Simulation summary

| Formula | Symmetry | Case | measured | Method | Remark | Calculated energy gap [eV] |
|---|---|---|---|---|---|---|
| Ag3Te2 | P-3m1 | - | - | HSE06 | - | 0.00 |
| YAl2 | P6/mmm | +1% biaxial strain in the (0001) plane | unstrained YAl2 (Fd-3m): band gap = 0 eV (a metal, no gap) | r2SCAN | - | 0.00 |
| Ba2SeH2 | I4/mmm | (100) biaxial strain, ε = +1% | - | r2SCAN | - | 2.41 |
| CsKPdH2 | I4mm | - | - | HISS | - | 1.97 |
| Sc3GaAlN5 | I4mm | in the Sc3InAlN5 lattice | - | PBEsol | - | 0.35 |
| Al3P2As | P3m1 | 1 GPa | - | N12-SX | - | 2.11 |
| MgSbO3 | R-3 | on the lattice of MgBiO3 | - | HSE06 | - | 2.50 |
| Ca2VI6 | P-31m | - | - | HSE06+D3 | - | 4.01 |
| Hg3Zn5S5Se3 | P3m1 | - | - | sX-LDA | - | 0.48 |
| double antiperovskite Li6OSI2 | - | - | - | HSE06 | - | 4.60 |
| AlB2-type MnB2 | - | sheared by +2.25% between the [0001] and [11-20] axes | unstrained MnB2 (P6/mmm): band gap = 0 eV (a metal, no gap) | OFR2 | - | 0.00 |
| Sc6WO12 | R-3 | - | - | HSE06 | - | 4.68 |
| rhombohedral perovskite CsGeBr3 | - | in the CsGeCl3 lattice | - | HSE06 | doubtful: the cell's symmetry or starting geometry may have kept it from a lower structure | 0.99 |
| sphalerite-type CdTe | - | sheared by +2.25% between the [001] and [110] axes | unstrained CdTe (F-43m): band gap = 1.49 eV (300 K) | LDA | - | 0.39 |
| Ca2Mg2AsSe2Cl | Imm2 | - | - | r2SCAN | - | 2.14 |
| LaScAu2O6 | P2/m | - | - | PBEsol | - | 0.00 |